{"formula": "reaction Ti(N(CH3)2)2(NH3)Cl* → Ti(N(CH3)2)2(NH3)* + Cl* on N/Ti-terminated TiN(100)", "xc": "RPBE//rev-vdW-DF2", "remark": "this method puts whole depositions too far uphill", "Δ_rE for separately adsorbed species [eV]": 0.51}
{"formula": "2-atom tungsten cluster adsorbed on the (2×1)-reconstructed Si(100) surface passivated by one NH2 and one H per dimer, with all NH2 aligned on one side of the row", "case": "most stable isomer identified, with any surface reaction", "xc": "rev-vdW-DF2", "remark": "the same calculation in r2SCAN+rVV10 missed its lab check; an atom lies within the surface; may include a change of the surface itself; includes the cost of raising sunken adatoms to the surface; it reacts with the surface, and a lower structure may well be missing", "energy released per atom when isolated adatoms aggregate into the cluster (positive if exothermic) [eV]": 0.96}
{"formula": "low-density amorphous InGaZnO4 (5.24 g/cm³)", "case": "H atom (of a hydroxyl; nearest O at 0.984 and 1.97 Å; its O has Zn at 1.96 Å (which has 3 O), Zn at 2.16 Å (5 O), In at 2.22 Å (3 O)) at interstitial H (charge -1; as a hydroxyl; nearest metals Zn at 2.3 Å, Zn at 2.6 Å, In at 2.9 Å, In at 3.0 Å and In at 3.3 Å)", "xc": "HSE06 on r2SCAN geometries", "remark": "such values missed their lab check, which had only other elements; a learned potential made the glass; metals trap two of the electrons, and in HSE06 such forms are almost never as stable as charge +1", "²H NMR quadrupolar coupling parameter C_Q [MHz]": 0.246, "electric-field-gradient (EFG) asymmetry η": 0.03}
{"formula": "interstitial B at the (113) twin boundary in C54 TiSi2", "case": "1.4 solute atoms per nm², with a the shortest axis and c the longest", "xc": "r2SCAN + Landauer transport", "remark": "this method missed its lab check on pure metals' clean boundaries; may not be converged", "increase in resistance-area product over the clean boundary [fΩ m²]": 0.070, "specific resistance [fΩ m²]": 1.74, "mean reflection coefficient for electrons [%]": 51.1, "Landauer conductance per unit area [×10¹⁵ S/m²]": 0.2936}